Crystal  Space group  Case  Functional  Remark  Result
W3In2O12  Pbcn, no. 60  -  DFT (r2SCAN)  -  net magnetization 0.00 μB/atom
CdMg2Se3  Cc, no. 9  bands: hse06, direction: fastest, kelvin: 300, field: 100, length: 50, screening: 0.087  ensemble Monte Carlo (on r2SCAN's valleys corrected by HSE06, with an input set by hand)  with an input chosen by hand  average electron velocity over the first 50 nm at 100 kV/cm 1.98 10⁷ cm/s; electron drift mobility in the field direction from Monte Carlo simulation 340 cm2/V·s
W2N3  Cm, no. 8  -  DFT (r2SCAN)  -  elastic shear modulus 197 GPa; E 481 GPa
CoLaGe  P4/nmm, no. 129  -  DFT (r2SCAN)  -  largest local moment 1.48 μB; μ_0M_s 0.00 T; abs(P(E_F)) 0.00 %